{"formula": "monoclinic InGaO3", "sg": "C2/m, no. 12", "xc": "DFT (r2SCAN)", "remark": "doubtful: it includes the strain energy of another functional's geometry", "energy of formation [eV per atom]": -2.0}
{"formula": "Al2CTe", "sg": "R3m, no. 160", "xc": "DFT (PBEsol)", "energy of formation [eV per atom]": 0.1}
{"formula": "CuBiS2", "sg": "Pnma, no. 62", "xc": "PET-OMat-S (machine-learned potential)", "energy of formation [eV per atom]": -0.3, "observed": "formation enthalpy -138.2 kJ/mol (298 K, EMF)"}
{"formula": "TaW3Mo", "sg": "Fmm2, no. 42", "xc": "DFT (r2SCAN)", "energy of formation [eV per atom]": -0.1}
{"formula": "NbOBrI", "sg": "C2, no. 5", "xc": "MACE-MPA-0+D3(BJ) (machine-learned potential)", "energy of formation [eV per atom]": -1.7}
{"formula": "WAsBr", "sg": "P63mc, no. 186", "case": "2D form, 1L", "xc": "optB88-vdW", "remark": "doubtful: it includes the strain energy of another functional's geometry", "energy of formation [eV per atom]": 0.0}
{"formula": "Ta5NbN6", "sg": "P-62m, no. 189", "xc": "DFT (PBEsol)", "energy of formation [eV per atom]": -1.3}
{"formula": "Ag2Cd", "sg": "Immm, no. 71", "xc": "optB88-vdW", "energy of formation [eV per atom]": -0.1}